First-principles data

YHo2Cs3Se6 in C2/m / DFT-r2SCAN (remark: not the ground state; doubtful: it includes the strain energy of another functional's geometry) / mixing enthalpy with respect to R-3m HoCsSe2 and R-3m YCsSe2 7.177 meV per atom
Cs3HoY2Se6 in C2/m, no. 12 / DFT-r2SCAN (remark: doubtful: it includes the strain energy of another functional's geometry) / mixing enthalpy with respect to R-3m HoCsSe2 and R-3m YCsSe2 -0.604 meV per atom